DFT results

[TiCl4(H2O)2]⁻ anion in water, octahedral, doublet / ωB97M-V/SMD//B3LYP-D4 with no outer waters / Ti partial atomic charge (IAO): 1.10 e / average net charge per Cl ligand from IAO population analysis: -0.60 e / IAO group charge averaged over the water ligands: 0.16 e / partial charge on the most positive H atom from intrinsic atomic orbital analysis: 0.431 e / N_α − N_β on Ti: 0.96
[TiCl2(OH)3(H2O)]2- in aqueous media, distorted octahedral, doublet / ωB97M-V/SMD//B3LYP-D4 with no outer waters / Ti partial atomic charge (IAO): 1.23 e / average net charge per Cl ligand from IAO population analysis: -0.75 e / mean partial charge per coordinated hydroxide in the intrinsic atomic orbital basis: -0.59 e / intrinsic atomic orbital (IAO) charge of the aqua ligand: 0.04 e / partial charge on the most positive H atom from intrinsic atomic orbital analysis: 0.404 e / N_α − N_β on Ti: 0.98